Computed values

GaZnHfMg (Pmmm, no. 47)
functional: r2SCAN
unscreened plasma energy of free electrons: 5.01 eV
least unscreened plasma energy over polarisations: 4.43 eV
lowest plasmon: 14.93 eV
sunlight absorbed by an opaque piece: 44 %
daylight through a 10 nm film: 23 %
width of hyperbolic range: 0.00 eV

InZrHf2 (I4/mmm, no. 139)
functional: r2SCAN
bulk modulus: 105 GPa